According to r2SCAN+rVV10//rev-vdW-DF2, the dissociation of adsorbed Al(CH$_3$)$_3$ into adsorbed Al(CH$_3$)$_2$ and CH$_3$ on the Al/Ir-terminated IrAl(110) surface bearing 2.9 PF$_3$ per nm² (in-plane cell area 1.02 nm²) (remark: the same calculation in rev-vdW-DF2 missed its lab check on clean surfaces' barriers; a bond is so stretched that an adsorbate may be little more than its pieces; no saddle, as the path falls straight to the products) has an energy at the proposed path's maximum minus that of the non-interacting adsorbed products of 0.59 eV.